Simulation summary

A surface Al atom (bonded to 3 O, and to O of the adsorbate; 0.3 Å above the adsorbate-free surface's top heavy atom) beside intact adsorbed HCOOH on bare α-Al2O3(0001) (coverage 0.73 per nm²) was studied in PBEsol ΔSCF on r2SCAN+rVV10 geometries (remark: its calibration, in a metal, may not carry over; at best metastable, as a reacted form is lower), where its Al 2p3/2 core-electron binding energy (CEBE) from the adsorbate-free substrate's vacuum level on a scale anchored to one measured line equals 78.55 eV.
Within r2SCAN-D4//ωB97X-D3(BJ), the gas-phase ion-pair formation e⁻ + CrO2I2 → CrO2I⁻ + I⁺ + e⁻ (remark: not checked against measurements; the double hybrid and the other functionals disagree; includes a large, rough spin-orbit shift) is found to have a thermodynamic energy threshold E_thr at 0 K of 9.34 eV.
Within DD-PBE0, N on O's site in amorphous In-Ga-Zn oxide (In:Ga:Zn = 5:1:3) (Fermi level at the conduction band minimum, against ½N2 and ½O2) (remark: a learned potential made the glass; not checked against measurements, and a related check on crystals missed) is found to have a site-to-site standard deviation of the formation energy in charge state +1 of 0.37 eV and a site-to-site standard deviation of the formation energy in charge state -1 of 0.41 eV.
SiH3Cl(ads) on TiSi2(021) (C49 structure, Si termination, a < c < b) was studied in detailed balance with unit sticking on rev-vdW-DF2 (remark: this method missed its lab check on binding energies), where its desorption rate constant at 200 °C, log10(k/s⁻¹) equals 12.1, its desorption rate constant at 300 °C, log10(k/s⁻¹) equals 12.7 and its desorption rate constant at 400 °C, log10(k/s⁻¹) equals 13.1.
Within LC-ωPBE-D3(BJ)/SMD//B3LYP-D4 with no outer waters, the aqueous equilibrium [Sc(H2O)7]³⁺ + Cl⁻ ⇌ [ScCl(H2O)7]²⁺ (remark: the same calculation in ωB97M-V/SMD missed its lab check; the method's mean absolute error on like measurements is 8.8 log units) is found to have a lg K for complex formation at 25 °C of 5.9.
one Zn atom inserted into a silicon-rich a-SiN:H network containing 13% hydrogen (q = 0, average of the lowest-energy sites of the cells) was studied in r²SCAN (remark: this method missed its lab check; the glass is a bond-switching model), where its distance from Zn to its nearest neighbor equals 1.50 angstrom.
Sc,Ta-codoped polar orthorhombic ZrO2 (Pca2₁) with 3.12% Sc and 3.12% Ta on the cation sites (fully relaxed, one Zr30ScTaO64 SQS, uniform switching through the tetragonal P4_2/nmc structure) was studied in HSE06 on r2SCAN+rVV10 geometries, where its theoretical electronic band gap (at the transition state) equals 5.50 eV.
an undercoordinated Si atom with three O neighbours near the interface in model 4 of SiO2 on Si(001) (distance from interface 1 into the amorphous SiO2: 3.8 Å) was studied in r²SCAN (remark: one site in one model; shallow levels aren't counted), where its charge state stable for all Fermi levels in the Si band gap equals 1 e.
a 4-layer stack of GaS in AbbA BccB CaaC AbbA stacking (stacking written from the bottom layer up, anion sites capitalized) was studied in HSE06 on r2SCAN+rVV10 geometries (remark: not checked against measurements), where its mean electrostatic potential at the atomic positions in layer 2 referenced to that in layer 1 (bottom layer counted first) equals 0.2 mV, its mean electrostatic potential at the atomic positions in layer 3 referenced to that in layer 2 (bottom layer counted first) equals -7.1 mV and its mean electrostatic potential at the atomic positions in layer 4 referenced to that in layer 3 (bottom layer counted first) equals -14.0 mV.
the electron-induced loss of a singly charged hydrogen cation from gas-phase GeH2(NH2)2 leaving neutral GeH(NH2)2 and 2 free electrons was studied in r2SCAN-D4//ωB97X-D3(BJ) (remark: not checked against measurements), where its thermodynamic energy threshold E_thr at 0 K equals 16.87 eV.
Within ωB97X-D3(BJ), the gas-phase ligand exchange Ru(Me-amd)2(CO)2 + BH3 → RuH(Me-amd)(CO)2 + BH2N(C(CH3)(NCH3))(CH3) (Me-amd: N,N'-dimethylacetamidinate) is found to have a reacting Ru-N bond length in reactant 1 of 2.09 angstrom, a first-reactant Mayer bond order for the Ru–N bond that undergoes reaction of 1.02, a Hirshfeld charge q_Ru in reactant 1 of 0.42 e, a B–H bond length (reacting bond, second reactant) of 1.20 angstrom, a Mayer bond order of the second reactant's reacting boron–hydrogen bond of 0.98 and a q_Hirshfeld(B) in reactant 2 of 0.18 e.
the gas-phase dissociative electron attachment e⁻ + AlH(SiMe3) → AlH + SiMe3⁻ was studied in B2GP-PLYP-D3(BJ)//ωB97X-D3(BJ) (remark: not checked against measurements), where its thermodynamic energy threshold E_thr at 0 K equals 0.76 eV.
The V_O–H complex in tetragonal iridium oxide [P4_2/mnm] (H adjacent to 3 Ir and 1 O) was studied in r²SCAN, where its H Bader charge equals -0.27 e and its Bader atomic volume of hydrogen equals 5.0 Å³.
Within HSE06 on r2SCAN geometries, an O atom (bonded to 1 In, 1 Ga and 1 Zn; 3.57 Å from the defect) at interstitial H (charge -1; as a hydroxyl; nearest metals Ga at 2.3 Å, Ga at 2.5 Å, Zn at 2.8 Å, In at 2.9 Å and In at 3.0 Å) in amorphous-phase InGaZnO4 (remark: such values missed their lab check; a learned potential made the glass; it may ionize in a larger cell; metals trap two of the electrons, and in HSE06 such forms are almost never as stable as charge +1; includes a lasting rearrangement of the glass) is found to have a ¹⁷O quadrupolar coupling constant C_Q of 4.60 MHz.
Within ωB97M-V//ωB97X-D3(BJ), the gas-phase dissociation Ga(GeH3)Cl2⁺ → Ga(GeH3)Cl⁺ (rearranged) + Cl (remark: not checked against measurements) is found to have a ΔE of dissociation at 0 K of 0.85 eV.
Within CCSD(T)//ωB97X-D3(BJ), the gas-phase dissociative electron attachment e⁻ + MoMe2 → MoMe⁻ + CH3 (remark: not checked against measurements) is found to have a thermodynamic energy threshold E_thr at 0 K of 1.67 eV.
As on Hf's site in monoclinic HfO2 [P21/c] (net spin 1 μB at charge 0 and 0 μB at charge -1) was studied in r²SCAN (remark: one charge is never the lowest (negative U)), where its ΔQ in the one-dimensional configuration coordinate diagram (0/-1) equals 2.06 amu^½ Å and its largest shift in atomic position between the relaxed 0 and -1 charge states equals 0.20 angstrom.
Within scalar-relativistic r2SCAN, a free pair of neutral phosphorus and hafnium atoms (vs. E_cm, classical scattering on the repulsive part of V(r), lowest state found) (remark: not checked against measurements) is found to have a transport cross section at 100 eV of 3.96 Å², a transport cross section at 300 eV of 2.44 Å², a transport cross section at 1000 eV of 1.27 Å² and a transport cross section at 3000 eV of 0.650 Å².
Within ωB97M-V//ωB97X-D3(BJ), free-electron attachment to gas-phase Ga(OSiH3) producing the atomic gallium anion and neutral SiH3O (remark: not checked against measurements; an atom's spin-orbit lowering may be too small) is found to have a thermodynamic energy threshold E_thr at 0 K of 4.81 eV.
Within transition-state theory on r2SCAN+rVV10, the reaction HfI4 → HfI3* + I* at a full inhibitor layer of (dimethylamino)trimethylsilane (bound by SiMe3(NMe2) → SiC5H14N* + ½ H2; 2.0 per nm²) on pristine W(110) (supercell area 1.48 nm², p_gas = 10 Pa) (remark: not checked against measurements; from a constrained structure, not a true saddle; the inhibitors move aside, over an unknown barrier; the rate leaves out the wait in a deeper state, so may be far too fast; the top may be a constrained point on the way into the layer; with estimated vibrations) is found to have a log10 of the frequency factor for reaction of the adsorbed molecule in s⁻¹ at 250 °C of 13.3 and a common logarithm of the forward reaction rate coefficient (per second, from the adsorbed state) at 250 °C of 11.7.
Within HSE06 (relaxed in HSE06), H_O (one H on an O site) in amorphous In-Ga-Zn oxide with In:Ga:Zn = 2:1:1 (averaged over sites) (remark: a learned potential made the glass; not checked against measurements) is found to have an energy change per H on filling the vacancy from H2 gas (negative if energy is released), charge state 0 when empty and +1 when filled, E_F = E_C of -0.41 eV and an energy change per H on filling the vacancy from H2 gas (negative if energy is released), charge state +2 when empty and +1 when filled, E_F = E_C of -0.48 eV.
Within r2SCAN+rVV10, acetone adsorbed on bare RuAl(110) (1.00 intact molecules per nm²) is found to have an E_def,surf of 0.15 eV, a deformation energy of the adsorbate of 1.93 eV, an interaction energy between the deformed adsorbate and the deformed surface of -3.56 eV and a nonlocal correlation contribution to the adsorption energy (dispersion) of -0.42 eV.
the reaction C2* → 2 C* on Hf/N-terminated HfN(100) was studied in rev-vdW-DF2 (remark: the program warned about an electronic state), where its r‡(C–C), breaking bond equals 2.41 angstrom, its magnitude of the TS imaginary frequency with the slab atoms held fixed equals 319 cm^-1, its net adsorbate charge at the transition state from Bader analysis equals -1.49 e and its zero-point energy correction to the forward activation energy equals -0.05 eV.
Within r2SCAN-D4//ωB97X-D3(BJ), electron-impact ion-pair formation from gas-phase MoO2Cl2(OH2) giving MoO2Cl(OH2)⁺ and Cl⁻ (remark: not checked against measurements) is found to have a thermodynamic energy threshold E_thr at 0 K of 7.78 eV.